DFT results

V_O + S near the interface of a-SiO₂ on a-InGaZnO₄ (z = 0.8 Å into amorphous InGaZnO₄, with z = 0 at interface 1) was studied in DFT-HSE06 (remark: one site in one model; not checked against measurements), where its energy gain on capture of a free S atom (positive if bound) without change of the charge state +1 equals 3.62 eV and its energy gain on capture of a free S atom (positive if bound) without change of the charge state 0 equals 4.90 eV.